HSE06 predicts that N on O's site in beta-Ga2O3 (C2/m) (charge 0, spin 1/2, on the O site with 3 Ga at a mean 1.87 Å, about Cs symmetry, nucleus: Ga with 6 O at 1.94 to 2.09 Å, 3.47 Å from the atom with the most spin) has a quadrupole coupling eQVzz/h of ⁶⁹Ga of 10.3 MHz, a field-gradient asymmetry η of 0.42 and a net spin on the atom (in its Voronoi cell) of -0.001 electrons.
HSE06 predicts that a vacancy of Ga next to interstitial H in wurtzite GaN (P63mc) (charge 0, spin 1, about Cs symmetry, nucleus: Ga with 4 N at 1.93 to 1.95 Å, 1.93 Å from the atom with the most spin, mean of 2 alike, the higher in isotropic coupling's size of 2 such) has a quadrupole coupling eQVzz/h of ⁶⁹Ga of 11.4 MHz, a field-gradient asymmetry η of 0.16, a net spin on the atom (in its Voronoi cell) of -0.005 electrons, a net s spin on the atom (in its PAW sphere) of -0.006 electrons, a net p spin on the atom (in its PAW sphere) of -0.011 electrons and a net d spin on the atom (in its PAW sphere) of 0.009 electrons.
r2SCAN on HSE06 geometries gives substitutional vanadium on the Ga site in indium gallium zinc oxide (InGaZnO4) (P2/m) (Ga and Zn ordered in rows, charge +1, spin 1/2, about Cs symmetry, nucleus: Ga with 4 O at 1.85 to 1.87 Å, 3.23 Å from the atom with the most spin) a quadrupole coupling eQVzz/h of ⁶⁹Ga of 6.64 MHz and a net spin on the atom (in its Voronoi cell) of 0.000 electrons.